First-principles data

Compound & Symmetry & Theory & Remark & Mixing energy relative to PbF$_{3}$ and PbCl$_{3}$ in the Fm-3m structure [meV/atom] \\
\hline
Pb$_{2}$Cl$_{5}$F & #107 & r2SCAN & doubtful: the cell and its end members may not have kept one structure & -10.13 \\